DFT results

Formula & Space group & System & Functional & Remark & Result \\
\hline
amorphous SiO2 with 4.1 OH per nm² & - & reaction O-H* + RuO4 → O-RuO3(OH)* at a full inhibitor layer of trimethoxy(phenyl)silane (bound by SiPh(OMe)3 + H* → SiC8H11O2* + CH4O; 2.1 per nm²), less one molecule per cell,, 1.45 nm² cell, gas at 10 Pa & transition-state theory on HSE06-D3(BJ)//r2SCAN+rVV10 & not checked against measurements; a lower path may exist; its electronic state is in doubt; one patch of a glass that a learned potential made; the product can fall back, so it assumes a further step that takes 1 s; the reference layer relaxed to a lower form; the slab has a lower form; with estimated vibrations & log10 of the net rate per site in s⁻¹, ignoring competing reactions (150 °C) -24.8; log10 of the net rate per site in s⁻¹, ignoring competing reactions (250 °C) -22.4; log10 of the net rate per site in s⁻¹, ignoring competing reactions (350 °C) -20.7 \\
the gas-phase reaction SiCp(OMe)3 → SiCp(OMe)2 + OMe & - & - & ωB97M-V//PBE0-D3(BJ) & not checked against measurements & bond dissociation enthalpy at 298 K 509.7 kJ/mol; Gibbs energy of reaction at 298 K and 1 bar 456 kJ/mol; Gibbs energy of reaction at 500 K and 1 bar 417 kJ/mol; Gibbs energy of reaction at 700 K and 1 bar 379 kJ/mol \\
amorphous In-Ga-Zn-O (In:Ga:Zn = 3:1:2) & - & Ga atom (bonded to 4 O; 3.95 Å from the defect) at an O vacancy (charge +2; the missing O was bonded to 3 In; nearest metals In at 2.1 Å, In at 2.2 Å, In at 2.6 Å, In at 2.7 Å and Zn at 3.6 Å) & HSE06 on r2SCAN geometries & such values missed their lab check; a learned potential made the glass & quadrupole coupling C_Q of ⁷¹Ga -18.9 MHz \\
reaction AlH(N(CH3)2)2* → Al(N(CH3)2)2* + H* on Al-terminated Al3Ti(110) & - & - & harmonic transition-state theory on rev-vdW-DF2 & this method missed its lab check on barriers & log10 of the forward rate constant in s⁻¹ (200 °C) 9.1; log10 of the forward rate constant in s⁻¹ (300 °C) 9.9; log10 of the forward rate constant in s⁻¹ (400 °C) 10.5; log10 of the backward rate constant in s⁻¹ (300 °C, per site at unit coverages) 10.3; log10 of the reaction probability per collision from the gas (300 °C) 0.0 \\
gaseous InCl2(OCH2CF3) & - & name: dichloro(2,2,2-trifluoroethoxo)indium & ωB97M-V//ωB97X-D3(BJ) & - & In 5s share of the extra electron's orbital in the relaxed anion 40 %; Cl 3p share of the extra electron's orbital in the relaxed anion 22 %; In 5p share of the extra electron's orbital in the relaxed anion 21 %; O 2p share of the extra electron's orbital in the relaxed anion 8 %; share of the extra electron's orbital in the relaxed anion that lies outside the free atoms' occupied shells 6 %; root-mean-square radius of the extra electron's orbital in the relaxed anion 2.1 Å \\
4H-SiC & - & v$_\text{Si}$, 4H polytype, charge -2, spin 1, on the quasi-cubic site of Si, about Cs symmetry, nucleus: C with 3 Si at 1.83 Å, with the most spin & PBEsol on HSE06 geometries & not fully relaxed & isotropic ¹³C hyperfine coupling a 47.3 MHz; axial ¹³C hyperfine coupling b (A∥ = a + 2b) 22.6 MHz; net spin on the atom (in its Voronoi cell) 0.529 electrons \\
Pd$_{5}$HgAs & P4/mmm, #123 & r²SCAN geometry & PBEsol & - & product ρλ of resistivity and mean free path (constant mean free path, along a) 14.3 ×10⁻¹⁶ Ω m²; product ρλ of resistivity and mean free path (constant mean free path, along c) 12.3 ×10⁻¹⁶ Ω m²; product ρλ of resistivity and mean free path (constant mean free path, from the conductivity's mean over directions) 13.6 ×10⁻¹⁶ Ω m² \\
the reaction Ru(tmm)(CO)3(g) + 11 H2O(g) → Ru(s) + 7 CO2(g) + 14 H2(g) & - & tmm: trimethylenemethane & rev-vdW-DF2 & this method missed its lab check, putting depositions too far uphill & electronic reaction energy 3.61 eV; reaction free energy with each gas at 1 bar (200 °C) -3.24 eV; reaction free energy with each gas at 1 bar (300 °C) -4.16 eV; reaction free energy with each gas at 1 bar (400 °C) -5.12 eV \\
θ-CuAl2 & I4/mcm & Pt on Al's site & PBEsol & not checked against measurements & lowest principal value of the elastic dipole (positive if it expands the crystal) -6.0 eV; middle principal value of the elastic dipole (positive if it expands the crystal) -1.8 eV; highest principal value of the elastic dipole (positive if it expands the crystal) 1.0 eV \\
the reaction MoO(OH)Cl2* → MoO2Cl2* + H* on Mo(321) & - & - & rev-vdW-DF2 & - & O-H distance in the transition state (breaking bond) 1.29 Å; magnitude of the transition state's imaginary frequency (rigid slab) 1393 cm-1; net Bader charge on the adsorbate in the transition state -2.16 e; zero-point correction to the forward barrier -0.18 eV \\
fcc Ir(111) / Mo-terminated A15 Mo3Al(001) junction & - & lower crystal first, 15:4 ratio of surface cells, max. strain 1.5%, 14° between close-packed directions of adjacent crystals & r2SCAN & an idealized interface & interlayer spacing (between the lower Ir and the upper Mo3Al) 0.17 Å; shortest Ir-Al distance (between the lower Ir and the upper Mo3Al) 2.39 Å; shortest Ir-Mo distance (between the lower Ir and the upper Mo3Al) 2.50 Å \\
beta-Si$_{3}$N$_{4}$ & - & H$_\text{i}$, ground-state structure at each charge state q & HSE06 & not checked against measurements & relaxation volume (charge -1, Fermi level at the valence band top) 4.2 Å³; relaxation volume (charge -1, Fermi level at the conduction band bottom) 2.0 Å³; slope of the formation energy with tensile biaxial strain in the (001) plane (charge -1, Fermi level at the valence band top) -156 meV/%; slope of the formation energy with tensile strain under uniaxial stress along [100] (charge -1, Fermi level at the valence band top, minimum over orientations) -98 meV/%; slope of the formation energy with tensile strain under uniaxial stress along [100] (charge -1, Fermi level at the valence band top, maximum over orientations) -18 meV/% \\
the reaction Rh(CH2CHCH2)3(g) + 9/2 N2H4(g) → Rh(s) + 6 HCN(g) + 15/2 H2(g) + 3/2 N2(g) + 3 CH4(g) & - & - & optB88-vdW//rev-vdW-DF2 & this method missed its lab check, putting depositions too far uphill & electronic reaction energy 2.06 eV; reaction free energy with each gas at 1 bar (200 °C) -8.47 eV; reaction free energy with each gas at 1 bar (300 °C) -10.19 eV; reaction free energy with each gas at 1 bar (400 °C) -11.93 eV \\
fluorine transfer from adsorbed TaF$_{4}$ to the N-terminated ε-TaN(10$\bar{1}$1) surface to form adsorbed TaF$_{3}$ & - & - & rev-vdW-DF2 & - & Ta-F distance in the transition state (breaking bond) 2.55 Å; magnitude of the transition state's imaginary frequency (rigid slab) 134 cm-1; net Bader charge on the adsorbate in the transition state -0.55 e; zero-point correction to the forward barrier -0.03 eV \\
SiMe3Cl adsorbed on hydroxylated monoclinic ZrO2(-111), with 4.5 bridging OH per nm² & - & molecular adsorption, coverage 0.75 nm⁻² & r2SCAN+rVV10 & at best metastable, as a reacted form is lower in r2SCAN+rVV10 & shortest bond from adsorbate Cl to surface Zr 3.04 Å; largest change in Si-Cl bond length on adsorption 0.023 Å \\
InGaZnO4 & P2/m & Al on Ga's site next to a vacancy of Zn, Ga and Zn ordered in rows, charge -2, atom: Al with 5 O at 1.76 to 2.10 Å, part of the defect & r2SCAN ΔSCF & such values missed their lab check, which had only other elements & core-level Al 2p binding-energy shift (relative to Al on Ga's site at charge 0) -0.82 eV; initial-state part of the Al 2p shift (relative to Al on Ga's site at charge 0) -0.84 eV; final-state (screening) part of the Al 2p shift (relative to Al on Ga's site at charge 0) 0.02 eV \\
W & Im$\bar{3}$m, #229 & free-standing 4.04 nm thick (110) film, 18-monolayer film, J ∥ [1$\bar{1}$$\bar{1}$], 300 K & r2SCAN & not checked against measurements & ballistic conductance per width 46.0 G₀/nm; ballistic conductance per cross-sectional area 0.883 ×10¹⁵ S/m²; ratio to the bulk's ballistic conductance per area 1.06; ratio to the bulk's conductivity (at the same constant relaxation time) 0.944 \\
Cu (111), bare & - & reaction [C4H9O3P]H* + Hf(NEtMe)4 → [C4H9O3P]Hf(NEtMe)3* + HNEtMe (Hf(NEtMe)4 = tetrakis(ethylmethylamido)hafnium) at a full inhibitor layer of butylphosphonic acid (bound by BuPO3H2 → PC4H10O3* + ½ H2; 5.4 per nm²), less one molecule per cell,, surface cell area 1.48 nm², p = 10 Pa & transition-state theory on optB88-vdW//r2SCAN+rVV10 & not checked against measurements; a chelated product may be lower; a product has no bond to the surface, and might desorb; the reference layer relaxed to a lower form; the separated products may be too high; with estimated vibrations & Arrhenius activation energy of desorption of the gaseous product (250 °C) 1.00 eV; log10 of the rate constant of desorption of the gaseous product in s⁻¹ (250 °C) 5.4 \\
NbN & P$\bar{6}$m2, #187 & hydrogen hopping between interstitial positions & r2SCAN & not checked against measurements & migration barrier for diffusion along [001] (without zero-point energy) 1.44 eV; migration barrier for diffusion along [001] (with zero-point energy) 1.35 eV \\
porous methylated silica glass (SiCOH) containing two CH3 groups per three Si (modeled by Si$_{27}$C$_{18}$O$_{45}$H$_{54}$) & - & reaction Si-CH3 + HCl → Si-Cl + CH4 of one molecule with one Si-CH3 bond, representative scissile bond of 1.83 Å, attacked Si center bearing 3 O and 1 C, departing C bearing 3 H and 1 Si, angled 110°, 110° and 112° from that bond & rev-vdW-DF2 on r2SCAN+rVV10 geometries & the same calculation in r2SCAN+rVV10 missed its lab check on reaction energies; the glass is a bond-switching model & reaction energy (from the free gas and the empty glass, with the by-product removed to the gas, negative if favourable) -0.94 eV \\
Ru substituting for Al at the Σ5 (310)[001] symmetric tilt grain boundary in RhAl with the CsCl structure & - & one impurity atom per 0.84 nm² & RPBE & not checked against measurements; a lower, rearranged form isn't counted & segregation energy from a substitutional site in bulk RhAl (negative if bound) (most stable site) -1.10 eV \\
the aqueous oxidation of the Si-H bond of Si(NH2)3-H (a cluster model of hydrogen-rich nitride or polysilazane) by H2O2 & - & 3 further explicit waters, etchant at 1 mol/L, multistep oxidation & LC-ωPBE-D3(BJ)/SMD//B3LYP-D4 & this method missed its lab check; the vibrations don't confirm a saddle & Gibbs energy of the first transition state relative to the separated reactants (Si-O forms, 25 °C) 53.1 kJ/mol \\
amorphous HfO2 with 6.7 OH per nm² & - & reaction O-H* + HfCl4 → O-HfCl3* + HCl at a full inhibitor layer of (dimethylamino)trimethylsilane (bound by SiMe3(NMe2) + H* → SiC3H9* + C2H7N; 2.5 per nm²), less one molecule per cell,, 1.19 nm² cell, gas at 10 Pa & transition-state theory on HSE06-D3(BJ)//r2SCAN+rVV10 & not checked against measurements; from a constrained structure, not a true saddle; one patch of a glass that a learned potential made; the products lie above the transition state; with estimated vibrations & Arrhenius activation energy of the reaction from the adsorbed state (250 °C) 1.51 eV; log10 of the rate constant of the reaction from the adsorbed state in s⁻¹ (250 °C) -1.4; log10 of the reaction probability per collision (250 °C) 0.0 \\
aqueous cleavage of the Si-O bond of Si(OH)2-O in the ring Si(OH)2O(SiH2O)4 (a cluster model of SiO2) by HF2⁻ & - & 1 M etchant, 3 more waters treated explicitly, associative channel & ωB97M-V/C-PCM//B3LYP-D4 & this method missed its lab check & Gibbs energy barrier at 25 °C (largest rise from the reactants or any minimum reached first) 49.1 kJ/mol; log10 of the Eyring rate per bond in s⁻¹ (25 °C, 1 mol/L of etchant) 4.2 \\
2×1 reconstruction of the Si$_{0.5}$Ge$_{0.5}$ (100) surface terminated with one hydrogen per dimerized atom & - & reaction Ge-H* + SiH2Cl2 → Ge-Cl* + SiH3Cl, surface cell area 1.22 nm², p = 10 Pa & transition-state theory on HSE06-D3(BJ)//r2SCAN+rVV10 & not checked against measurements; one random arrangement of the alloy & log10 of the rate constant of desorption of the gaseous product in s⁻¹ (250 °C) 13.0 \\
TiN(001)–monoclinic HfO$_{2}$(010)–TiN(001) sandwich structure & - & O atom (bonded to 2 Hf at 1.97 to 2.10 Å and 1 Ti at 2.08 Å; 3.0 Å from the defect's centre; 2.0 Å into the monoclinic HfO2(010) from the electrode's outer plane) at interstitial F (2.0 Å into the monoclinic HfO2(010) from the electrode's outer plane) in a stack & PBEsol ΔSCF on r2SCAN geometries & atoms' shifts narrowly missed their lab check; one small model of the interface; the stack has a lower, rebuilt form; includes a wider rearrangement of the stack; atoms move off their sites & core-level O 1s binding-energy shift (relative to the same atom without the defect) -0.74 eV; initial-state part of the O 1s shift (relative to the same atom without the defect) -0.69 eV; final-state (screening) part of the O 1s shift (relative to the same atom without the defect) -0.05 eV \\
(2×1)-reconstructed Si(100) carrying one H on every dimer atom & - & etch step (*Ge)2(*SiH)SiH + HCl(g) → (*Ge)2SiHCl + *SiH2 (HCl breaking the Si-Si dimer bond; Ge in place of two of the site's Si neighbours), periodic surface cell, 1.18 nm² in area & RPBE//r2SCAN+rVV10 & r2SCAN+rVV10 missed its lab check on barriers & activation barrier (from the adsorbed state) 1.49 eV; transition-state energy (relative to the separated reactants) 1.57 eV; reverse barrier 2.03 eV; overall barrier (largest rise from any state to a later one) 1.57 eV \\
reaction Al(CH3)(Cp)* → Al(Cp)* + CH3* on Al-terminated Al3Ta(110) & - & - & harmonic transition-state theory on RPBE//rev-vdW-DF2 & - & log10 of the forward rate constant in s⁻¹ (200 °C) 7.9; log10 of the forward rate constant in s⁻¹ (300 °C) 8.8; log10 of the forward rate constant in s⁻¹ (400 °C) 9.4; log10 of the backward rate constant in s⁻¹ (300 °C, per site at unit coverages) 8.7 \\
the aqueous cleavage of the Si-O bond of SiF3-OSi(CH3)3 (a cluster model of a silylated oxide or low-k film) by water & - & 3 further explicit waters, in pure water, associative path & ωB97M-V/SMD//B3LYP-D4 & this method missed its lab check & Gibbs energy of the reactant complex relative to the separated reactants (25 °C) 23.4 kJ/mol; Gibbs energy of the first transition state relative to the separated reactants (2 Si-O bonds form, 25 °C) 65.3 kJ/mol; Gibbs energy of the first intermediate relative to the separated reactants (adduct, 25 °C) 27.4 kJ/mol; Gibbs energy of the second transition state relative to the separated reactants (Si-O breaks and H transfer, 25 °C) 45.7 kJ/mol; Gibbs energy of the second intermediate relative to the separated reactants (adduct, 25 °C) 26.2 kJ/mol; Gibbs energy of the third transition state relative to the separated reactants (H transfer, 25 °C) 31.0 kJ/mol \\
tetragonal (P42/nmc) HfO2 with La on 3.12% of the cation sites and Ta on 3.12% of the cation sites & - & stress-free, one quasi-random Hf30LaTaO64 cell & r2SCAN+rVV10 & the tetragonal cell is distorted, and is tetragonal only on average & mean Born effective charge of La 4.23 e; mean Born effective charge of Hf 5.25 e; mean Born effective charge of Ta 6.13 e; mean Born effective charge of O -2.62 e \\
2H-WSe$_{2}$ & - & Cr$_\text{i}$ & r2SCAN+rVV10 with HSE06 band edges & a lower state may be missing; a further charge may be stable; a charge may not be stable & highest stable charge 2 e \\
W$_{2}$N & I4$_{1}$/amd, #141 & randomly placed Al atoms on W sites, 5% of W sites, equivalent to 3.1 per 100 total lattice sites & PBEsol & - & density of states at the Fermi level 0.50 states/(eV atom) \\